First-principles data

Sn$_{2}$TiSe$_{5}$S in Cm / PBEsol+DMFT / highest long-lived on-site d-electron moment in the paramagnetic (PM) phase: 0.000 μB / maximum equal-time d-shell moment: 1.422 μB
Mn$_{8}$Cr in I4/mmm, on the lattice of V8Cr / PBEsol+DMFT / highest long-lived on-site d-electron moment in the paramagnetic (PM) phase: 2.559 μB / maximum equal-time d-shell moment: 3.067 μB
Ti$_{5}$C$_{2}$N$_{3}$ in Immm, +1.5% biaxial strain in the (001) plane / PBEsol+DMFT / highest long-lived on-site d-electron moment in the paramagnetic (PM) phase: 0.109 μB / maximum equal-time d-shell moment: 1.472 μB / quasi-particle mass in units of the bare band mass: 1.149
La$_{2}$RhNiB$_{2}$N$_{2}$ in P$\bar{4}$m2 / PBEsol+DMFT / highest long-lived on-site d-electron moment in the paramagnetic (PM) phase: 0.035 μB / maximum equal-time d-shell moment: 1.224 μB / quasi-particle mass in units of the bare band mass: 1.066
VFeCoNi in Pmmm / PBEsol+DMFT / highest long-lived on-site d-electron moment in the paramagnetic (PM) phase: 0.785 μB / maximum equal-time d-shell moment: 1.923 μB / quasi-particle mass in units of the bare band mass: 1.794
CrCo$_{2}$ in Cm / PBEsol+DMFT / highest long-lived on-site d-electron moment in the paramagnetic (PM) phase: 0.297 μB / maximum equal-time d-shell moment: 2.043 μB / quasi-particle mass in units of the bare band mass: 1.520
MoCrSb4 in Cm, +2.4% biaxial strain in the (001) plane, other dimensions held / PBEsol+DMFT / highest long-lived on-site d-electron moment in the paramagnetic (PM) phase: 3.036 μB / maximum equal-time d-shell moment: 3.409 μB
Mn$_{2}$Mo$_{3}$Pt$_{2}$Ni$_{3}$ in P4/mmm, +1% biaxial strain in the (110) plane / PBEsol+DMFT / highest long-lived on-site d-electron moment in the paramagnetic (PM) phase: 3.569 μB / maximum equal-time d-shell moment: 3.724 μB